ScPb$_{2}$NbO$_{6}$ (space group Amm2), -1% biaxial strain in the (001) plane / DFT-r2SCAN / longest distance from O to its first shell of neighbours: 2.396 Å / strain normal to the (001) plane: 0.782 %
baddeleyite-type TaNO, -0.75% uniaxial strain along [100] / DFT (LDA) / longest distance from O to its first shell of neighbours: 2.146 Å / mean transverse strain: 0.210 %
LiNbO3-type ZnGeO3 (space group R3c), +2% biaxial strain in the (10-10) plane, other dimensions held / DFT-PBE (remark: doubtful) / longest distance from O to its first shell of neighbours: 2.049 Å
ordered Mg$_{0.5}$Zn$_{0.5}$O (space group Cm), +1.5% uniaxial strain along [100] / DFT-PBE / longest distance from O to its first shell of neighbours: 2.028 Å / mean transverse strain: -0.476 %
ZnNi$_{2}$O$_{4}$ (space group Imma), -1.5% uniaxial strain along [100] / DFT-PBEsol / longest distance from O to its first shell of neighbours: 2.043 Å / mean transverse strain: 0.578 %
Si$_{2}$GeO$_{6}$ (space group C222), at 7.5 GPa / DFT-PBEsol (remark: doubtful) / longest distance from O to its first shell of neighbours: 1.713 Å
BaSrZr$_{2}$O$_{6}$ (space group Amm2), +1% biaxial strain in the (001) plane / DFT-PBEsol / longest distance from O to its first shell of neighbours: 2.128 Å / strain normal to the (001) plane: -0.757 %
BiSbAs$_{2}$O$_{8}$ (space group Pm), +3% uniaxial strain along [001] / rVV10 / longest distance from O to its first shell of neighbours: 1.755 Å / mean transverse strain: -0.638 %
WO$_{2}$Br$_{2}$ (space group Pmma) / rev-vdW-DF2 / longest distance from O to its first shell of neighbours: 1.898 Å
LiNbO$_{3}$ (space group C2/m), -0.5% biaxial strain in the (001) plane / DFT-PBEsol / longest distance from O to its first shell of neighbours: 2.071 Å / strain normal to the (001) plane: -0.161 %
Na$_{2}$PtO$_{3}$ (space group Fddd), -2% biaxial strain in the (001) plane / DFT-PBE / longest distance from O to its first shell of neighbours: 2.397 Å / strain normal to the (001) plane: 1.271 %
NaLi$_{3}$Ta$_{2}$Nb$_{2}$O$_{12}$ (space group Cm), +3% biaxial strain in the (001) plane / DFT-PBE / longest distance from O to its first shell of neighbours: 2.487 Å / strain normal to the (001) plane: -1.998 %
La$_{2}$NiSnO$_{6}$ (space group P2$_{1}$/c), +1.5% biaxial strain in the (001) plane / DFT-PBE / longest distance from O to its first shell of neighbours: 2.168 Å / strain normal to the (001) plane: -1.420 %
ZrTi3O8 (space group C222), -1.2% biaxial strain in the (100) plane / DFT-PBEsol / longest distance from O to its first shell of neighbours: 2.103 Å / strain normal to the (100) plane: 1.384 %
ScNbO$_{4}$ (space group Cmmm), +1.5% uniaxial strain along [010] / DFT-PBE / longest distance from O to its first shell of neighbours: 2.211 Å / mean transverse strain: -0.172 %
kappa-Al$_{2}$O$_{3}$, -1% biaxial strain in the (001) plane / DFT-r2SCAN / longest distance from O to its first shell of neighbours: 2.242 Å / strain normal to the (001) plane: 0.679 %
LaLuY$_{2}$O$_{6}$ (space group Pm), -3% uniaxial strain along [010] / DFT-r2SCAN / longest distance from O to its first shell of neighbours: 3.078 Å / mean transverse strain: 1.484 %
ordered Hf$_{0.25}$Zr$_{0.75}$O$_{2}$ (space group Amm2), -1.5% biaxial strain in the (001) plane / DFT-PBEsol / longest distance from O to its first shell of neighbours: 2.612 Å / strain normal to the (001) plane: 0.701 %
Ta$_{2}$O$_{5}$ (space group Cmmm), +2.25% biaxial strain in the (001) plane / DFT-PBE / longest distance from O to its first shell of neighbours: 2.283 Å / strain normal to the (001) plane: -0.243 %
WMoO6 (space group Amm2) / DFT-PBE / longest distance from O to its first shell of neighbours: 1.902 Å
Na2CaSnO4 (space group C2/m), +0.8% biaxial strain in the (010) plane / DFT-PBEsol / longest distance from O to its first shell of neighbours: 2.673 Å / strain normal to the (010) plane: -0.310 %
CrPtO2 (space group C2/m), +2% biaxial strain in the (010) plane / DFT-PBEsol / longest distance from O to its first shell of neighbours: 2.037 Å / strain normal to the (010) plane: -1.746 %
SnGe$_{2}$SiO$_{8}$ (space group P$\bar{1}$), -1% biaxial strain in the (001) plane / DFT-PBEsol / longest distance from O to its first shell of neighbours: 2.038 Å / strain normal to the (001) plane: 0.714 %
monoclinic AlNbO4 (space group C2/m), -1% uniaxial strain along [001] / DFT-PBEsol / longest distance from O to its first shell of neighbours: 2.175 Å / mean transverse strain: 0.299 %
ordered Si$_{0.25}$Ge$_{0.75}$O$_{2}$ (space group C2), -1% uniaxial strain along [010] / DFT-r2SCAN / longest distance from O to its first shell of neighbours: 1.750 Å / mean transverse strain: 0.189 %
CaBaHfZrO$_{6}$ (space group Pm), +2% uniaxial strain along [100] / DFT-r2SCAN / longest distance from O to its first shell of neighbours: 2.262 Å / mean transverse strain: -0.421 %
ordered Ge$_{0.25}$Si$_{0.75}$O$_{2}$ (space group C2/m), at 4 GPa / DFT-PBEsol / longest distance from O to its first shell of neighbours: 1.884 Å / change in volume: -1.406 %
alpha-V$_{2}$O$_{5}$ (space group Pmmn), +1.5% biaxial strain in the (100) plane / DFT-r2SCAN / longest distance from O to its first shell of neighbours: 2.066 Å / strain normal to the (100) plane: -0.975 %
Nb$_{2}$RuIrO$_{8}$ (space group Cmmm), -1.5% uniaxial strain along [010] / DFT-PBE / longest distance from O to its first shell of neighbours: 2.038 Å / mean transverse strain: 0.250 %
orthorhombic LaInO$_{3}$ (space group Pnma) / DFT-PBE / longest distance from O to its first shell of neighbours: 2.496 Å
BaSrHfZrO$_{6}$ (space group P2/m), at 2 GPa / DFT-r2SCAN / longest distance from O to its first shell of neighbours: 2.099 Å / change in volume: -1.214 %
ZrO$_{2}$ (space group Pca2$_{1}$), +1% biaxial strain in the (100) plane / DFT-PBE / longest distance from O to its first shell of neighbours: 2.308 Å / strain normal to the (100) plane: -0.673 %